DFT results

When a C atom (in C8H11O2Si; bonded to H and 2 C; one of 5 alike) of reacted SiPh(OMe)3 (split into C8H11O2Si (on O) and CH3O (on Si)) on SiO₂ (amorphous, dried, strained and exposed Si, free OH: 1.4/nm²) (adsorbed at an areal density of 0.69/nm²) is calculated with r2SCAN ΔSCF on r2SCAN+rVV10 geometries (remark: its lab check passed, but had no case like this; one small patch, and a learned potential made the glass; the surface is metastable, as it has a lower form; other products may be lower), the C 1s core-electron binding energy (CEBE) from the adsorbate-free substrate's vacuum level on a scale anchored to one measured line is 289.53 eV.

When a neutral Cr atom interacting with a neutral Lu atom in vacuum (ΔE = E_pair − ΣE_atom, lowest electronic state identified) is calculated with scalar-relativistic LDA (remark: not checked against measurements), the interaction energy ΔE_int at 1.3 Å is 24.07 eV, the interaction energy ΔE_int at 1.4 Å is 13.50 eV, the interaction energy ΔE_int at 1.5 Å is 7.268 eV, the interaction energy ΔE_int at 1.6 Å is 3.249 eV, the interaction energy ΔE_int at 1.8 Å is -0.295 eV and the interaction energy ΔE_int at 2 Å is -1.239 eV.

We ran RPBE on rescaled rev-vdW-DF2 geometries on Mg in place of one Rh atom 0.2 Å below the Al/Rh-terminated RhAl(110) surface (Mg relaxes off the site) (remark: the same calculation in rev-vdW-DF2 missed its lab check on pure metals) and found that its substitution energy of Mg for Rh relative to bulk Mg and bulk Rh is 1.02 eV and its energy change on moving the impurity to this site from an equivalent site 4.3 Å below the surface is -1.65 eV.

When a Si atom (bonded to 2 H and 2 N, and to O of the surface) of intact adsorbed SiH2(NHtBu)2 on hydroxylated m-HfO₂(1̄11) slab with 2.3 singly coordinated and 2.3 bridge-bonded OH groups per nm² of surface (adsorbed at an areal density of 0.76/nm²) is calculated with PBEsol ΔSCF on r2SCAN+rVV10 geometries (remark: its lab check passed, but had no case like this), the Si 2p3/2 core-electron binding energy (CEBE) from the adsorbate-free substrate's vacuum level on a scale anchored to one measured line is 105.74 eV.

When the initial uptake of ZrCl4 after the inhibitor butanethiol (100 Pa; a layer with a one-molecule gap in each cell wherever it stays) on bare TiN(100) versus amorphous Si3N4 with 4.3 NH2 and 4.3 NH per nm² (precursor at 10 Pa) is calculated with transition-state theory on rev-vdW-DF2//r2SCAN+rVV10 (no better than guessing on published processes) (remark: this method missed its lab check on sticking probabilities; first steps on ideal surfaces, not a film's selectivity; one patch of a glass that a learned potential made; the slab has a lower form; this approach missed its lab check on selectivity; uptake on Si3N4 may be too high; uptake on TiN(100) is rough), the log10 of the uptake rate on TiN(100) over that on Si₃N₄ at 150 °C is -17.0, the log10 of the uptake rate on TiN(100) over that on Si₃N₄ at 250 °C is -14.8 and the log10 of the uptake rate on TiN(100) over that on Si₃N₄ at 350 °C is -13.2.

We ran rev-vdW-DF2 with HSE06 band edges on Li_Ga in GaAs (gallium arsenide) (each chemical potential set to the energy per atom of the pure element) (remark: not checked against measurements) and found that its formation energy for EF in the middle of the band gap is 0.56 eV and its favoured charge state with the Fermi energy at the middle of the band gap is -2 e.

We ran r2SCAN ΔSCF on r2SCAN+rVV10 geometries on a surface O atom (bonded to 3 Al; 0.7 Å below the surface's top heavy atom) of bare amorphous Al₂O₃ substrate (remark: one small patch, and a learned potential made the glass) and found that its O 1s BE (vs. E_vac, one-point calibration to experiment) is 536.45 eV, its ΔBE(O 1s) vs. the substrate peak is -0.42 eV, its initial-state part of BE(O 1s) − BE(substrate O 1s) is -0.65 eV and its final-state relaxation term in BE(O 1s) − BE(substrate O 1s) is 0.23 eV.

When the reaction TaI5(g) + 9/2 SiH3N(CH3)2(g) → TaSi2(s) + 9/2 CH3NCH2(g) + 5/2 SiI2(g) + 9 H2(g) is calculated with RPBE//rev-vdW-DF2 (remark: this method missed its lab check, putting depositions too far uphill), the reaction energy without zero-point or thermal corrections is 7.08 eV, the ΔG_rxn (200 °C, each gas at 1 bar) is -0.58 eV, the ΔG_rxn (300 °C, each gas at 1 bar) is -1.92 eV and the ΔG_rxn (400 °C, each gas at 1 bar) is -3.29 eV.

We ran r2SCAN+rVV10//rev-vdW-DF2 on the reaction Ni(acac)2* → Ni(CH3C(O)CC(CH3)O)(acac)* + H* on Al/Ni-terminated NiAl(110) precovered with 12.2 Al per nm² (1.64 nm² cell, acac: acetylacetonate) (remark: the same calculation in rev-vdW-DF2 missed its lab check on clean surfaces' barriers; an adsorbed state may be short-lived) and found that its intrinsic activation energy of the surface step, from the adsorbed reactant is 1.41 eV.

When an O atom (bonded to 1 In, 1 Ga and 1 Zn; 3.01 Å from the defect) at interstitial H (charge -1; as H on metal; nearest metals Zn at 1.7 Å, Zn at 1.8 Å, Zn at 3.5 Å, Ga at 3.6 Å and In at 3.7 Å) in underdense amorphous InGaZnO₄ of density 5.24 g/cm³ is calculated with r2SCAN meta-GGA (remark: not checked against measurements; a learned potential made the glass; usually not the lowest form at this charge; includes a lasting rearrangement of the glass; without the cell's charged background, about 0.2 eV higher per unit of positive charge; with the core hole its sign may differ), the initial-state contribution to the O 1s binding energy shift from the average over O atoms in the defect-free film is -0.39 eV and the initial-state contribution to the O 1s binding energy shift, referenced to the same atom with no defect present is -0.42 eV.

When the reaction [CO2]H* + RuO4 → [CO2]ORuO2(OH)* at a full inhibitor layer of HCOOH (bound by HCOOH → CHO2* + ½ H2; 6.7 per nm²) on bare Cu(111) (1.48 nm² cell) is calculated with optB88-vdW//r2SCAN+rVV10 (remark: not checked against measurements), the transition-state energy relative to the separated reactants is -0.06 eV, the transition-state energy relative to the adsorbed state is 1.04 eV and the final-state energy with products adsorbed, relative to reactants at infinite separation is -1.27 eV.

We ran r2SCAN+rVV10 on bis(ethylcyclopentadienyl)ruthenium adsorbed on a full inhibitor layer of (dimethylamino)trimethylsilane (bound by SiMe3(NMe2) + H* → SiC3H9* + C2H7N; 3.4 per nm²), less one molecule per cell, on Si(100)-(2×1) with one Si–OH and one Si–H per dimer and all Si–OH sites along the same edge of the row (surface cell area 1.18 nm²) and found that its shortest H···H distance between the molecule and an inhibitor is 2.17 Å and its precursor Ru height above the top non-hydrogen atom of the undisturbed layer is 1.7 Å.

When Si-substituted wurtzite Al₀.₆₇Sc₀.₃₃N (cation-site fraction 6.25%) with compensating cation vacancies (cation-site fraction 2.08%) (single-domain, fully relaxed Al₂₈Sc₁₆Si₃N₄₈ supercell, one special quasi-random structure) is calculated with r2SCAN meta-GGA (remark: not checked against measurements), the elastic modulus C11 is 303 GPa, the elastic modulus C12 is 140 GPa, the elastic modulus C13 is 122 GPa, the elastic modulus C33 is 207 GPa and the elastic modulus C44 is 93 GPa.

We ran rev-vdW-DF2 on the reaction Rh(cod)(Cp)* → Rh(cyclo[CCHCHCHCH])(cod)* + H* on Rh(111) (cod: 1,5-cyclooctadiene) (remark: this method puts whole depositions too far uphill) and found that its reaction energy relative to isolated adsorbed species, without coadsorbate interactions is -1.94 eV.

When Ru thermal ALD process [RuCl₂(CO)₃]2/(CH₃)₃CNH₂ on Ru(0001) (doses: 10 Pa for 2 s then 100 Pa for 10 s, with 5 s purges) is calculated with a mean-field microkinetic model on RPBE//rev-vdW-DF2 (worse than guessing on published processes) (remark: this model missed its lab check; the model has no sink for the precursor's carbon, so any that stays limits growth; unlimited, CVD-like growth from an endless supply of gas), the net areal density of Ru atoms added per cycle at 400 °C is 1.9 atoms/nm².

When the reaction Mo(N(CH3)2)4(g) + 8 O2(g) → Mo(s) + 8 CO2(g) + 12 H2(g) + 2 N2(g) is calculated with CCSD(T) with measured sublimation enthalpies, the ΔH(298 K) of reaction is -34.06 eV.

When a surface Ge atom (bonded to 3 Ge, and to C of the adsorbate; 0.6 Å below the adsorbate-free surface's top heavy atom) beside reacted Mo(CO)6 (split into C5MoO5 (on Ge) and CO (on Ge)) on bare Ge(100), with buckled dimers (p(2×2)) (coverage 0.78 per nm²) is calculated with PBEsol ΔSCF on r2SCAN+rVV10 geometries (remark: its lab check passed, but had no case like this; a 3p hole stands in for the 3d one; other products may be lower), the Ge 3d5/2 core-electron binding energy (CEBE) from the adsorbate-free substrate's vacuum level on a scale anchored to one measured line is 34.36 eV and the ΔBE(Ge 3d5/2) vs. the substrate peak is 0.53 eV.

We ran a collision-limit estimate on ωB97M-V//PBE0-D3(BJ) with Lindemann falloff on the gas-phase reaction SiBrI3 → SiI3 + Br (remark: not checked against measurements) and found that its common logarithm of an upper bound to k in s⁻¹ at 300 °C, N₂ bath gas at 100 Pa is -14.9.

We ran r2SCAN + Boltzmann transport with a constant mean free path on Heusler Pd₂ScAl (r2SCAN-relaxed structure) (remark: not checked against measurements; the lattice has imaginary phonons at 295 K in one or more functionals) and found that its three-axis average of the transverse orbital MR at a field-mean free path product of 100 T nm is 0.88 %, its three-axis average of the transverse orbital MR at a field-mean free path product of 1000 T nm is 26 %, its three-axis-averaged longitudinal orbital magnetoresistance at Bλ = 100 T·nm is 0.26 % and its three-axis-averaged longitudinal orbital magnetoresistance at Bλ = 1000 T·nm is 6.9 %.

When CH₃OH* → CH₃* + OH* on the Ni/Si-terminated NiSi(010) surface (b < a < c) is calculated with harmonic transition-state theory on rev-vdW-DF2 (remark: this method missed its lab check on barriers), the log10 of the forward rate coefficient in s⁻¹ at 200 °C is 3.4, the log10 of the forward rate coefficient in s⁻¹ at 300 °C is 5.3, the log10 of the forward rate coefficient in s⁻¹ at 400 °C is 6.6, the log10(k_rev/s⁻¹) at 300 °C, per site at unit coverages is -10.4 and the log₁₀ of the surface reaction probability per collision from the gas phase at 300 °C is -3.7.

We ran ωB97X-D3(BJ) on gaseous ZnCl2 (name: zinc dichloride) and found that its mode 1 harmonic frequency (4 modes sorted low to high) is 107 1/cm, its mode 2 harmonic frequency (4 modes sorted low to high) is 107 1/cm, its mode 3 harmonic frequency (4 modes sorted low to high) is 362 1/cm and its mode 4 harmonic frequency (4 modes sorted low to high) is 517 1/cm.

We ran HISS on substitutional Cl on the O site in amorphous In-Zn-O (In:Zn = 5:1) (mean across sites) (remark: a learned potential made the glass; not checked against measurements; the sites that gave a value needn't be typical) and found that its energy of reaction of ½Cl₂ with the oxygen vacancy of charge +2 to give a filled site of charge +1 (Fermi level at the bottom of the conduction band, negative if energetically favourable) is -2.11 eV and its energy of reaction of ½Cl₂ with the oxygen vacancy of charge 0 to give a filled site of charge +1 (Fermi level at the bottom of the conduction band, negative if energetically favourable) is -2.86 eV.

When a recoiling N atom in Si3N4 (β-Si3N4 structure, off the threefold axes, bonded to 3 Si, 182-atom cell at 0 K, kicked along [-0.28 -0.4 0.68 1], 27° from pointing at a bonded neighbour, on a line that passes 0.5 Å from the N atom 2.8 Å ahead) is calculated with r2SCAN molecular dynamics, the maximum excursion d_max of the primary knock-on atom (PKA) following a recoil of 11.9 eV is 1.06 Å, the maximum excursion d_max of the primary knock-on atom (PKA) following a recoil of 17.2 eV is 1.61 Å, the maximum excursion d_max of the primary knock-on atom (PKA) following a recoil of 20.6 eV is 2.63 Å, the maximum excursion d_max of the primary knock-on atom (PKA) following a recoil of 24.8 eV is 3.53 Å, the maximum excursion d_max of the primary knock-on atom (PKA) following a recoil of 27.1 eV is 4.94 Å and the maximum excursion d_max of the primary knock-on atom (PKA) following a recoil of 29.7 eV is 6.33 Å.

When Pca2₁ ZrO₂ with 6.25% Ge on the cation sites ((111) film, equibiaxial strain -2%, one SQS realization, cell contents Zr₃₀Ge₂O₆₄) is calculated with r2SCAN+rVV10, the mean qB(Ge) is 2.53 e, the mean qB(Zr) is 2.69 e and the mean qB(O) is -1.34 e.